With EAM (force field), we obtain for W2Co3Al (Cmmm) (-1.2% biaxial strain in the (001) plane) (remark: doubtful: it relaxed to a cell whose proportions differ from the given one's by over 8%) a mean atomic volume of 13.6 A^3/atom.
With r2SCAN+SOC, we obtain for monoclinic Co1 Si1 (P21/c) a mean atomic volume of 10.5 A^3/atom.